Q: What does DFT-r2SCAN give for TmTaO4 (P2/c, #13)?
A: The elastic shear modulus is 78 GPa.

Task: estimate the r2SCAN+rVV10 result for Cs2MgBr4 (Pnma, #62).
Answer: formation enthalpy -1.93 eV/atom